Calculated properties

## the gas-phase dissociative ionization e⁻ + GeCl3(SMe) → GeCl3 + SMe⁺ (rearranged) + 2 e⁻
CCSD(T)//ωB97X-D3(BJ) results
remark: not checked against measurements
thermochemical onset at 0 K: 11.01 eV

## gas-phase dissociative electron attachment e⁻ + W(CO)5(NMe3) → W(CO)4(NMe3)⁻ + CO
B2GP-PLYP-D3(BJ)//ωB97X-D3(BJ) results
remark: not checked against measurements
thermochemical onset at 0 K: 0.62 eV